{"compound": "SbTeI", "space_group": "C2/m", "method": "GW (G₀W₀@r²SCAN)", "computed band gap Eg [eV]": 1.40, "observed": "SbTeI (phase not stated): optical gap 1.28 eV (in the basal plane, E perpendicular to c)"}
{"compound": "KNaMg2P2", "space_group": "P4mm", "method": "DFT-r2SCAN", "energy above the convex hull [meV per atom]": 20, "E_coh [eV atom⁻¹]": 2.79, "crystallographic density Dx [g/cm^3]": 2.05}
{"compound": "LiPbSb", "space_group": "P4/nmm", "method": "r²SCAN+rVV10", "energy separation between the two highest valence bands [eV]": 0.41}
{"compound": "IF3", "space_group": "Pnma", "method": "r²SCAN+rVV10", "modulus of rigidity (G) [GPa]": 11.4, "Young's modulus [GPa]": 29.5, "transverse contraction ratio": 0.30, "crystallographic density Dx [g/cm^3]": 4.67, "K [GPa]": 22.2, "universal anisotropic index": 3.3}